DFT results

Crystal  System  Functional  Remark  Result
gaseous GaBrF2  -  ωB97X-D3(BJ)  -  dipole moment 1.33 D
amorphous oxide with a metal composition of In:Ga:Zn = 1:4:1  Ga atom (bonded to 4 O at 1.81 to 1.90 Å) (the higher in coupling of 2 such), defect-free, quenched sample 5  DFT-r2SCAN  such values missed their lab check; a learned potential made the glass  quadrupole coupling C_Q of ⁷¹Ga 16.9 MHz; field-gradient asymmetry η 0.41
amorphous In-Ga-Zn oxide (In:Ga:Zn = 5:1:6)  In atom (with a share of the trapped electrons; neighbours O at 2.10, 2.13, 2.22 and 2.27 Å; nearest metal Zn at 2.84 Å; 2.43 Å from the defect) at an O vacancy holding one H (charge -1; as H on metal; the missing O was bonded to 1 In and 2 Zn; nearest metals Zn at 1.9 Å, Zn at 2.0 Å, In at 2.4 Å, In at 2.7 Å and Zn at 2.8 Å)  DFT-r2SCAN  such values missed their lab check, which had only other elements; a learned potential made the glass; metals trap two of the electrons, and in HSE06 such forms are almost never as stable as charge +1  quadrupole coupling C_Q of ¹¹⁵In 197 MHz; field-gradient asymmetry η 0.41
a-InZnO (In:Zn = 1:2)  H atom (neighbours Zn at 1.65 Å (which has 4 O), In at 1.85 Å (4 O); nearest O at 2.57 and 2.69 Å) at an O vacancy with one H 2.4 Å away (charge 0; as H on metal; the missing O was bonded to 2 In and 1 Zn; the metals nearest to the vacant site are In at 1.8 Å, Zn at 1.8 Å, In at 2.4 Å, In at 3.1 Å and Zn at 3.7 Å)  DFT-r2SCAN  a learned potential made the glass; this form is never the stable one in HSE06  net s spin on the atom (in its PAW sphere) 0.006 electrons